Computed values

compound, space group, system, functional, remark, result
ThIrBi, F-43m, "(110) surface, 9.6 Å film", HISS, -, ionization potential 3.78 eV
Zr3Nb4N7, Cm, "neutral N vacancy (site 7 of 7), 42-atom cell", r2SCAN+D3(BJ)-ATM, -, average DOS within approximately ±0.4 eV of the Fermi level 0.305 states/eV per atom
Zn2MgSSe2, #44, "Cl on the Se site (Cl_Se) (next to 4 Zn), 1 in every 10 substituted", DFT-PBEsol, -, ΔE_sub 1.21 eV
Ru2CoNi2Al3, R3m, "(11-20) surface, 10.2 Å film", SevenNet-0 (machine-learned potential), -, γ_surf 1.88 J m-2
Ag3Ga2Al6, R-3m, "neutral Al vacancy (next to 9 Al and 3 Ga), 44-atom cell", DFT-r2SCAN, -, average outward relaxation of the first-neighbor shell around the defect -0.058 Å; maximum host-atom displacement Δr_max 0.131 Å
(100) HgS surface, #31, film 3.8 angstroms in thickness, DFT-r2SCAN, -, absorptance of the freestanding film at 589 nm 1.289 %; absorptance of the freestanding film at 193 nm 5.983 %
(110) ScRbO2 surface, #122, film 8.4 angstroms in thickness, r2SCAN+D3(BJ), -, conduction band minimum below the vacuum level 1.24 eV
(100) ScAsS surface, #129, film 9.1 angstroms in thickness, PET-OMat-S (machine-learned potential), -, γ_surf 0.89 J m-2
Ga2AgPtSr, #129, -, DFT-PBEsol, -, average DOS within approximately ±0.2 eV of the Fermi level 0.525 states/eV per atom
VZr2Te6, #12, -, r2SCAN+D3(BJ), doubtful: it includes the strain energy of another functional's geometry, formation enthalpy -0.82 eV atom⁻¹
(101) Cr2MoW3 surface, #123, film 11.6 angstroms in thickness, DFT-PBEsol, -, average DOS within approximately ±0.2 eV of the Fermi level 0.925 states/eV per atom
Ti8CN4, #115, "Mn on the Ti site (Mn_Ti) (site 1 of 4), 1 in every 16 substituted", r2SCAN+rVV10, -, ΔE_sub 2.12 eV